Calculated properties

KPaPd2Sb2 [P-3m1] / r2SCAN+rVV10 / VBM-referenced center of mass of the occupied Pd 4d partial DOS -3.23 eV / antimony 5s occupation number per atom 1.5 / VBM-referenced center of mass of the occupied Sb 5s partial DOS -9.32 eV / antimony 5p occupation number per atom 3.7 / VBM-referenced center of mass of the occupied Sb 5p partial DOS -2.43 eV
SrAg2BS4 [I-42m] / r2SCAN / imaginary dielectric function ε2 (interband only) at 0.5 eV 13 / imaginary dielectric function ε2 (interband only) at 0.75 eV 15 / imaginary dielectric function ε2 (interband only) at 1 eV 8.3 / imaginary dielectric function ε2 (interband only) at 1.25 eV 3.1 / imaginary dielectric function ε2 (interband only) at 1.5 eV 2.4 / imaginary dielectric function ε2 (interband only) at 2 eV 1.6
In(SeO4)F [C2/m] / r2SCAN / In-site Vzz 2.22 ×10²¹ V/m² / electric field gradient asymmetry η at the indium nucleus 0.53 / magnitude of the In quadrupole coupling constant 41.5 MHz / position of the highest-frequency peak in the indium NQR spectrum 6.75 MHz / Se-site Vzz -2.79 ×10²¹ V/m² / electric field gradient asymmetry η at the selenium nucleus 0.64
Y8RhCu2 [C2/m] / r2SCAN / orbital-resolved DOS at EF for Y 4d (eV⁻¹ per Y atom) 0.72 / orbital-resolved DOS at EF for Rh 4d (eV⁻¹ per Rh atom) 0.24 / orbital-resolved DOS at EF for Cu 3d (eV⁻¹ per Cu atom) 0.065
K3ScOs2O9 [P-3m1] / r2SCAN / orbital-resolved DOS at EF for Sc 3d (eV⁻¹ per Sc atom) 0.053 / orbital-resolved DOS at EF for Os 5d (eV⁻¹ per Os atom) 0.95 / orbital-resolved DOS at EF for O 2p (eV⁻¹ per O atom) 0.21
β-BaVSi2O7 / HSE06 / theoretical band gap 4.19 eV
Li2Fe3SnO8 [Cc] / r2SCAN+U / hole effective density of states (Nv) at room temperature 1.7e+20 cm^-3 / separation of the two highest valence bands in the VBM spin channel 0.09 eV / energy distance to the opposite-spin VBM 0.23 eV
SrAcAl3O7 [Cmm2] / r2SCAN / b-axis hole mass mh,b 3.3 m0 / mh* (∥ c) 5.1 m0 / mh* along a 25 m0
ordered Cs0.5Na0.5InBi [P-3m1] / r2SCAN+rVV10 / first-neighbor distance r(In–Bi) 3.06 angstrom / first-neighbor distance r(Na–In) 3.32 angstrom / first-neighbor distance r(Cs–Bi) 3.94 angstrom
C7H12N6 [P-1] / r2SCAN+rVV10 / average electron effective mass 8.00 m0
LuPdAl [P-62m] / r2SCAN / hyperbolic window width 0.00 eV / interband ε2 averaged over 800–2500 nm 33
Ba4HfO6 [R-3c] / r2SCAN+SOC / valence-band spin splitting 0.00 meV / valence-band spin-splitting coefficient α 0.00 eV Å / conduction band spin-splitting energy 0.00 meV / linear spin-splitting coefficient of the conduction band 0.00 eV Å